Calculated properties

Formula	Symmetry	System	Theory	Remark	Result
hafnium zirconium oxide (HfZrO₄)	Pc	Si_Hf-Si_Hf complex, polar orthorhombic phase, Hf and Zr in alternate (001) planes, charge -1, spin 1/2, about C1 symmetry, nucleus: O with 2 Zr at 2.09 to 2.31 Å and 2 Hf at 2.18 to 2.27 Å, 3.91 Å from the atom with the most spin	HSE06	this charge is never the stable one	isotropic ¹⁷O HFCC -4.55 MHz; ¹⁷O dipolar hyperfine coupling T (A∥ = a_iso + 2T) -1.25 MHz; nuclear quadrupole coupling constant of ¹⁷O -1.15 MHz; EFG asymmetry parameter η 0.84; spin density integrated over the atom's Voronoi cell 0.018 electrons; local s-channel spin population (PAW-sphere projection) 0.001 electrons
alpha-Al₂O₃	R3̄c	Ga_Al-v_Al complex, charge -2, spin 1/2, about C1 symmetry, nucleus: O with 4 Al at 1.86 to 2.04 Å, 2.48 Å from the atom with the most spin	DD-PBE0 on HSE06 geometries	-	isotropic ¹⁷O HFCC -19.6 MHz; ¹⁷O dipolar hyperfine coupling T (A∥ = a_iso + 2T) -17.9 MHz; nuclear quadrupole coupling constant of ¹⁷O -1.02 MHz; spin density integrated over the atom's Voronoi cell 0.099 electrons
beta-Ga2O3	C2/m	Hg on Ga's site, charge +1, spin 1, on the Ga site with 6 O at a mean 2.00 Å, about Cs symmetry, nucleus: O with 2 Ga at 1.86 to 1.97 Å and 1 Hg at 2.15 Å, 2.15 Å from the atom with the most spin, mean of 2 alike	r²SCAN on HSE06 geometries	in a test radical the isotropic part was over 25% off the all-electron value	isotropic ¹⁷O HFCC -29.8 MHz; ¹⁷O dipolar hyperfine coupling T (A∥ = a_iso + 2T) -24.8 MHz
monoclinic HfO2	P21/c	Sn on Hf's site next to interstitial Cu, charge 0, spin 1/2, about C1 symmetry, nucleus: O with 1 Sn at 2.15 Å and 3 Hf at 2.15 to 2.23 Å, 2.15 Å from the atom with the most spin	DD-PBE0 on HSE06 geometries	this charge is never the stable one	isotropic ¹⁷O HFCC -43.1 MHz; ¹⁷O dipolar hyperfine coupling T (A∥ = a_iso + 2T) -8.17 MHz; nuclear quadrupole coupling constant of ¹⁷O -1.51 MHz; spin density integrated over the atom's Voronoi cell 0.057 electrons
α-quartz SiO₂	P3₂21	Al_Si-Naᵢ complex, charge -1, spin 1/2, about C1 symmetry, nucleus: O with 2 Si at 1.59 to 1.73 Å and 1 Na at 2.43 Å, 1.73 Å from the atom with the most spin	PBEsol on HSE06 geometries	this charge is never the stable one	isotropic ¹⁷O HFCC -32.1 MHz; ¹⁷O dipolar hyperfine coupling T (A∥ = a_iso + 2T) -2.32 MHz; nuclear quadrupole coupling constant of ¹⁷O -4.87 MHz; spin density integrated over the atom's Voronoi cell 0.022 electrons
monoclinic ZrO₂	-	point defect Ir_Zr, charge 0, spin 1/2, about C1 symmetry, nucleus: O with 1 Ir at 2.12 Å and 3 Zr at 2.18 to 2.41 Å, 2.12 Å from the atom with the most spin	PBEsol on HSE06 geometries	-	isotropic ¹⁷O HFCC -4.17 MHz; ¹⁷O dipolar hyperfine coupling T (A∥ = a_iso + 2T) -4.54 MHz; nuclear quadrupole coupling constant of ¹⁷O -4.09 MHz; spin density integrated over the atom's Voronoi cell 0.028 electrons
cubic Y₂O₃	Ia3̄	point defect Co_Y, charge -2, spin 1, on the Y site with 6 O at a mean 2.28 Å, about C1 symmetry, nucleus: O with 4 Y at 2.24 to 2.30 Å, 3.74 Å from the atom with the most spin	PBEsol on HSE06 geometries	-	isotropic ¹⁷O HFCC 1.70 MHz; ¹⁷O dipolar hyperfine coupling T (A∥ = a_iso + 2T) 0.19 MHz; nuclear quadrupole coupling constant of ¹⁷O -0.74 MHz; spin density integrated over the atom's Voronoi cell -0.016 electrons
rutile GeO₂	P4₂/mnm	Ga_Ge-Ga_Ge complex, charge 0, spin 1, about Cs symmetry, nucleus: O with 3 Ge at 1.89 to 1.90 Å, 2.61 Å from the atom with the most spin, mean of 2 alike	HSE06	-	isotropic ¹⁷O HFCC -2.38 MHz; ¹⁷O dipolar hyperfine coupling T (A∥ = a_iso + 2T) -2.83 MHz; nuclear quadrupole coupling constant of ¹⁷O 7.76 MHz; EFG asymmetry parameter η 0.15; spin density integrated over the atom's Voronoi cell 0.029 electrons; local s-channel spin population (PAW-sphere projection) 0.001 electrons